We ran a search for surface states (r2SCAN+rVV10) on rhombohedral Pb2SeS (#166) and found that its calculated reach of empty surface states into the gap is 0.00 eV, its calculated reach of filled surface states into the gap is 0.00 eV and its calculated part of the gap that surface states fill is 0.00 eV.
We ran a search for surface states (r2SCAN+rVV10) on orthorhombic magnesium germanium nitride (remark: may differ on a face or cut of like energy) and found that its calculated reach of empty surface states into the gap is 0.33 eV, its calculated reach of filled surface states into the gap is 0.26 eV and its calculated part of the gap that surface states fill is 0.59 eV.
When orthorhombic barium oxide (BaO3) (#41) is calculated with a search for surface states (r2SCAN) (remark: may differ on a face or cut of like energy), the calculated reach of empty surface states into the gap is 0.00 eV, the calculated reach of filled surface states into the gap is 0.14 eV and the calculated part of the gap that surface states fill is 0.14 eV.
We ran a search for surface states (r2SCAN) on Ruddlesden–Popper Ti2Sr3O7 (#139) and found that its calculated reach of empty surface states into the gap is 0.12 eV, its calculated reach of filled surface states into the gap is 0.00 eV and its calculated part of the gap that surface states fill is 0.12 eV.